BaTiO₃ (perovskite, 8 f.u. cell, 3 Y in place of Ba, 3 Al in place of Ti), one special quasirandom structure, stress-free, space group P1 | r2SCAN+rVV10 (remark: not checked against measurements) | average Ba–ligand bond length: 2.776 Å | d_min of Ba bonds: 2.616 Å | effective coordination number of Ba: 11.3 | maximum displacement d_max of Ba from its ideal site: 0.12 Å | average Y–ligand bond length: 2.486 Å | d_min of Y bonds: 2.326 Å